DFT (PBEsol) gives CrGeAl2 in I4/mmm a volume of 14.3 Å³/atom.